First-principles data

The (10-10) surface of K2AgNiBr6 (R-3) (4.2 Å thick layer) was studied in hybrid DFT (HSE06), where its ionization potential equals 7.0 eV.

Within TASK, the (100) surface of AuAsO4 (I-4) (6.0 Å film) is found to have an ionization potential of 8.0 eV.

The (1 1 0) surface of zinc-blende BeO (8.1 Å thick layer) was studied in DFT (r2SCAN), where its ionization potential equals 7.5 eV.

The (100) surface of α-V2O5 (Pmmn) (8.8 Å film) was studied in vdW-DF3-opt2, where its ionization potential equals 7.4 eV.